Calculated properties

Q: What does r²SCAN+rVV10 give for the reaction O-AlCl2* + N2H4 → O-AlCl(NHNH2)* + HCl (co-reactant's ligand exchange; following O-H* + AlCl3 → O-AlCl2* + HCl; the grafted Al is bonded to one O and one OH of the surface) on SiO$_{2}$(101) (α-cristobalite, 4.9 single silanols/nm²) (1.63 nm² supercell)?
A: The highest occupied level of the slab (before the step, relative to vacuum) is -8.35 eV, the lowest unoccupied level of the slab (before the step, relative to vacuum) is -1.95 eV, the highest occupied level of the slab (after the step, with any gaseous product gone, relative to vacuum) is -5.57 eV and the lowest unoccupied level of the slab (after the step, with any gaseous product gone, relative to vacuum) is -1.52 eV.